Computed values

crystal, system, theory, remark, 0 K thermochemical limit for the reaction [eV]
NH2⁺ + OH + 2e⁻ channel in electron ionization of gas-phase NH2OH, parent molecule: hydroxylamine, B2GP-PLYP-D3(BJ)//ωB97X-D3(BJ), this method's mean absolute error is over its lab check's limit, 13.61
gas-phase dissociative electron attachment e⁻ + Sn(allyl)Cl3 → SnCl3⁻ + allyl, -, B2GP-PLYP-D3(BJ)//ωB97X-D3(BJ), not checked against measurements, -1.85
dissociative ionization of gas-phase RuOCl4 by electron impact to give RuCl4⁺ + O + 2e⁻, -, B2GP-PLYP-D3(BJ)//ωB97X-D3(BJ), not checked against measurements, 13.19
gas-phase dissociative electron attachment e⁻ + InMe2(SMe) → InMe2⁻ + SMe, -, CCSD(T)//ωB97X-D3(BJ), not checked against measurements, 1.85